Simulation summary

Compound, Space group, Theory, Calculated smallest direct gap [eV]
W₂SnHfN₄O₄, Cm, PBE0@PBE, 3.739